Formula & Space group & System & Functional & Density of states within about 0.2 eV of the Fermi level [states/eV per atom] \\
\hline
Zr$_{2}$Ru$_{3}$PdSi$_{3}$ & Amm2 & (110) slab, film thickness 7.1 Å & HSE12 & 0.353 \\